Calculations on a neutral In vacancy (next to 3 Ag, 3 Au and 6 In) in Au3Ag7In2 (P3m1) (48-atom cell) with GGA-PBEsol yield an electronic DOS in a window of about ±0.4 eV centered on the Fermi energy of 0.295 states/eV per atom.
Calculations on a neutral Al-site vacancy (V(Al)) in Ti2Co2Ni2GaAl (No. 115) (32-atom cell) with GGA-PBEsol yield an electronic DOS in a window of about ±0.4 eV centered on the Fermi energy of 0.856 states/eV per atom, a spin polarization near the Fermi level of -0.18 %, a net spin magnetisation per cell of 0.594 Bohr magnetons and a maximum local spin moment of 0.077 Bohr magnetons.
Calculations on Ag incorporated on the Cu sublattice (Ag(Cu)) (next to 3 Au, 5 In and 6 Ni) in Ni5AuCu2In4 (No. 156) (1 in 6) with AM05 yield an electronic DOS in a window of about ±0.4 eV centered on the Fermi energy of 0.527 states/eV per atom.
Calculations on a neutral Ti-site vacancy (V(Ti)) (site 2 of 2) in Ti4GeC2P (No. 187) (32-atom cell) with GGA-PBEsol yield an electronic DOS in a window of about ±0.4 eV centered on the Fermi energy of 0.448 states/eV per atom.
Calculations on Mg4In4Ga (Cm) with LDA yield an electronic DOS in a window of about ±0.4 eV centered on the Fermi energy of 0.405 states/eV per atom.
With r²SCAN, we obtain for the neutral B interstitial (B(i)) in Zr2PdGe2 (No. 127) (30-atom cell) an electronic DOS in a window of about ±0.4 eV centered on the Fermi energy of 0.374 states/eV per atom.
With r2SCAN+D3(BJ), we obtain for As3Te4 (C2/m) an electronic DOS in a window of about ±0.4 eV centered on the Fermi energy of 0.270 states/eV per atom.
Calculations on Fe incorporated on the Pd sublattice (Fe(Pd)) (site 1 of 7) in Pd13Au3 (No. 38) (1 in 26) with r²SCAN yield an electronic DOS in a window of about ±0.4 eV centered on the Fermi energy of 1.091 states/eV per atom, a spin polarization near the Fermi level of -30.30 % and a maximum local spin moment of 3.654 Bohr magnetons.
With r²SCAN, we obtain for Y2RhAl8 (P4/mmm) an electronic DOS in a window of about ±0.4 eV centered on the Fermi energy of 0.288 states/eV per atom.
With GGA-PBEsol, we obtain for Be substituting for Au (next to 10 Au and 2 Sn) in Au5Sn (R32) (1 in 20) an electronic DOS in a window of about ±0.4 eV centered on the Fermi energy of 0.281 states/eV per atom.
Calculations on Ni substituting for Pt (11-fold site) in Pt2Si (P-62m) (16.7% Ni) with GGA-PBEsol yield an electronic DOS in a window of about ±0.4 eV centered on the Fermi energy of 0.285 states/eV per atom.
Calculations on a neutral Al-on-C antisite defect (Al(C)) (next to 6 Nb) in TiNb5Al2C4 (No. 164) (48-atom cell) with r²SCAN yield an electronic DOS in a window of about ±0.4 eV centered on the Fermi energy of 0.293 states/eV per atom.
Calculations on MoPd5CuAg (No. 42) with optB86b-vdW yield an electronic DOS in a window of about ±0.4 eV centered on the Fermi energy of 0.774 states/eV per atom.
Calculations on Cl substituting for O in CmO2 (Fm-3m) (1 in 16) with GGA-PBEsol (remark: doubtful) yield an electronic DOS in a window of about ±0.4 eV centered on the Fermi energy of 0.635 states/eV per atom and a spin polarization near the Fermi level of 100 %.
Calculations on Ta substituting for U in UAgCu4 (F-43m) (1 in 4) with r²SCAN (remark: not the ground state; doubtful: the cells may be in different spin or electronic states, so their differences needn't come from the stated change) yield an electronic DOS in a window of about ±0.4 eV centered on the Fermi energy of 0.680 states/eV per atom, a spin polarization near the Fermi level of 37.87 %, a net spin magnetisation per cell of 6.78 Bohr magnetons and a maximum local spin moment of 2.080 Bohr magnetons.
Calculations on a neutral In-on-Ba antisite in BaInP (P4/nmm) (24-atom cell) with GGA-PBEsol (remark: doubtful: the average over energy may be far from the value at the Fermi level itself, and can even change the other way) yield an electronic DOS in a window of about ±0.4 eV centered on the Fermi energy of 0.331 states/eV per atom.